At the ωB97M-V/SMD//B3LYP-D4 with no outer waters level, aqueous [ScCl2(OH)(H2O)3] (distorted octahedral, singlet) shows a HOMO level of -9.978 eV, an orbital energy of the possibly diffuse LUMO of 0.461 eV, a ΔE<sub>solv</sub> (continuum model) of -227.1 kJ/mol and a dipole magnitude of 19.57 D.